compound; symmetry; system; method; remark; result
(112̄0) ordered Ga₀.₅Al₀.₅P₀.₅Sb₀.₅ surface; R3m, #160; 6.3 Å film; GGA-PBEsol; doubtful; near-Fermi-level density of states (DOS, window half-width ≈ 0.2 eV) 0.117 states/eV per atom
(100) CoB surface; Pnma, #62; 5.1 Å film; GGA-PBEsol; -; near-Fermi-level density of states (DOS, window half-width ≈ 0.2 eV) 0.783 states/eV per atom
alpha-Zr; P63/mmc; (0001) surface, 10.2 Å film; GGA-PBEsol; -; near-Fermi-level density of states (DOS, window half-width ≈ 0.2 eV) 1.550 states/eV per atom
ordered ZrSe₁.₅Te₀.₅; Cm, #8; two-dimensional structure, 1 layer; DFT-LDA; doubtful; near-Fermi-level density of states (DOS, window half-width ≈ 0.2 eV) 0.154 states/eV per atom
(100) LaRhSi₃ surface; I4mm, #107; 8.5 Å film; r2SCAN meta-GGA; doubtful; near-Fermi-level density of states (DOS, window half-width ≈ 0.2 eV) 0.460 states/eV per atom
(112̄0) Li₂CdSiGe₂ surface; R3m, #160; 8.7 Å film; PBEsol+D3(BJ); doubtful; near-Fermi-level density of states (DOS, window half-width ≈ 0.2 eV) 0.116 states/eV per atom
η-AuSn₄; Ccce, #68; -; GGA-PBE; -; near-Fermi-level density of states (DOS, window half-width ≈ 0.2 eV) 0.472 states/eV per atom
(010) ordered Hf₀.₅Ti₁.₅N surface; Amm2, #38; 7.0 Å film; GGA-PBEsol; -; near-Fermi-level density of states (DOS, window half-width ≈ 0.2 eV) 0.838 states/eV per atom
(112̄0) MnFeNi surface; P3m1, #156; 3.6 Å film; DFT-LDA; doubtful; "near-Fermi-level density of states (DOS, window half-width ≈ 0.2 eV) 1.215 states/eV per atom; spin polarisation near the Fermi level -14.33 %; largest atomic spin magnetic moment 3.439 Bohr magnetons"
HfNb₂CN₂; Immm, #71; -; GGA-PBEsol; -; near-Fermi-level density of states (DOS, window half-width ≈ 0.2 eV) 0.407 states/eV per atom
PdNiSi₂; -; (010) thin film, about 11 Å thick (on the ordered crystal's own axes), with Ge for the outermost Si; GGA-PBEsol; -; near-Fermi-level density of states (DOS, window half-width ≈ 0.2 eV) 0.430 states/eV per atom
(111) Fe surface; Fm3̄m, #225; 5.9 Å film; GGA-PBEsol; doubtful; near-Fermi-level density of states (DOS, window half-width ≈ 0.2 eV) 1.637 states/eV per atom
(100) C54-TiSi₂ surface; -; 3.6 Å film; r2SCAN meta-GGA; -; near-Fermi-level density of states (DOS, window half-width ≈ 0.2 eV) 0.518 states/eV per atom
AgPb; Pm-3m; (110) surface, 7.8 Å film; WC; -; near-Fermi-level density of states (DOS, window half-width ≈ 0.2 eV) 0.503 states/eV per atom
(110) CsCl-type MgLa surface; -; 14.0 Å film; r2SCAN meta-GGA; -; near-Fermi-level density of states (DOS, window half-width ≈ 0.2 eV) 1.014 states/eV per atom
NiAs-type RhBi; P63/mmc; (10-10) surface, 10.9 Å film; GGA-PBE; -; near-Fermi-level density of states (DOS, window half-width ≈ 0.2 eV) 0.507 states/eV per atom